First-principles data

DFT-HSE06 gives the (001) surface of SrIn2I4 in C2/m (16.4 Å film) an electron affinity (EA) of 2.69 eV.
DFT-r2SCAN predicts that a Sc-for-Ta substitution in baddeleyite-type TaNO (substituted fraction x = 1/8) has a unit cell dimension a of 5.031 Å, a b-axis lattice constant of 5.119 Å, a unit-cell edge length c of 5.114 Å, an average distance from the dopant site to its 7 nearest neighbors of 2.198 Å and a change in cell volume per atom of 1.112 %.
mBEEF predicts that an In-for-Al substitution (next to 6 Al and 6 V) in V2Al3 in No. 83 (substituted fraction x = 1/18) (remark: doubtful: it includes the strain energy of another functional's geometry) has a substitution energy of 0.96 eV.
DFT-r2SCAN gives TiNb2Si3Ge3 in No. 5 a volume of 15.2 Å3/atom.